Task: estimate the rVV10 result for an isolated sheet of Te2 W1 (R3m, #160) (thickness 1 layer).
Answer: cleavage energy 0.44 J/m2

Task: estimate the r²SCAN+rVV10 result for Ni1 Pt1 Sb2 Y2 (P-4m2, #115).
Answer: bulk modulus 105 GPa